| Formula | Space group | Case | Method | Remark | Result |
|---|---|---|---|---|---|
| orthorhombic Sc2Ni2Ge | Immm, #71 | - | r²SCAN+rVV10 | - | electronic density of states near the Fermi level (within about 0.2 eV) 0.683 states/eV per atom |
| orthorhombic ScNi4Ga | Cmmm, #65 | - | DFT-LDA | - | electronic density of states near the Fermi level (within about 0.2 eV) 0.588 states/eV per atom |
| VO | P4/nmm | +1.5% shear strain between [100] and [001] | r2SCAN meta-GGA | - | electronic density of states near the Fermi level (within about 0.2 eV) 0.624 states/eV per atom; avg. Fermi velocity v_F 3.854 10⁵ m/s; E_strained − E_unstrained -1.050 meV atom⁻¹; stress in shear -1.966 GPa |
| cubic Laves phase LaIr2 | - | on the lattice of NdIr2 | PBEsol+SOC | - | electronic density of states near the Fermi level (within about 0.2 eV) 0.654 states/eV per atom |
| tetragonal SrMg2SnSi | I4mm, #107 | - | r2SCAN meta-GGA | doubtful | electronic density of states near the Fermi level (within about 0.2 eV) 0.278 states/eV per atom |
| tetragonal TiRu2Ni | P4/mmm, #123 | - | HSE06 hybrid DFT | - | electronic density of states near the Fermi level (within about 0.2 eV) 0.722 states/eV per atom; avg. Fermi velocity v_F 5.240 10⁵ m/s; G_H 111.7 GPa; Young's modulus E in the Hill approximation 293.1 GPa; c11 376.7 GPa; c12 181.1 GPa |
| orthorhombic Ti3Ru | Cmcm, #63 | - | r²SCAN+rVV10 | - | electronic density of states near the Fermi level (within about 0.2 eV) 0.890 states/eV per atom |
| Ni2TaAl3 | Cmmm | - | HISS | - | electronic density of states near the Fermi level (within about 0.2 eV) 0.349 states/eV per atom |
| ZrTiNi2Ge4 | P4mm | at 20 GPa | r2SCAN meta-GGA | - | electronic density of states near the Fermi level (within about 0.2 eV) 0.607 states/eV per atom |
| IrCu2 | P-3m1 | - | GGA-PBEsol | - | electronic density of states near the Fermi level (within about 0.2 eV) 0.698 states/eV per atom; avg. Fermi velocity v_F 4.229 10⁵ m/s; G_H 97.56 GPa; Young's modulus E in the Hill approximation 256.9 GPa; c11 423.2 GPa; c12 176.0 GPa |
| orthorhombic B5N4Sb | Imm2, #44 | on the lattice of B5N4As | DFT-LDA | - | electronic density of states near the Fermi level (within about 0.2 eV) 0.105 states/eV per atom |
| tetragonal YCu4Zn2 | I4/mmm, #139 | - | HSE06 hybrid DFT | - | electronic density of states near the Fermi level (within about 0.2 eV) 0.367 states/eV per atom |
| monoclinic NbWGe2Si2 | C2/m, #12 | - | HSE06 hybrid DFT | - | electronic density of states near the Fermi level (within about 0.2 eV) 0.226 states/eV per atom |
| hexagonal Zr3Si5 | P-62m, #189 | - | r2SCAN meta-GGA | - | electronic density of states near the Fermi level (within about 0.2 eV) 0.518 states/eV per atom |
| monoclinic Si4GeSn3 | P2, #3 | +1.2% uniaxial strain along [001] | r2SCAN meta-GGA | - | electronic density of states near the Fermi level (within about 0.2 eV) 0.015 states/eV per atom; E_strained − E_unstrained 0.975 meV atom⁻¹; tension-positive uniaxial stress 1.026 GPa |
| orthorhombic GaBAsSb | Pmm2, #25 | - | r2SCAN meta-GGA | - | electronic density of states near the Fermi level (within about 0.2 eV) 0.028 states/eV per atom |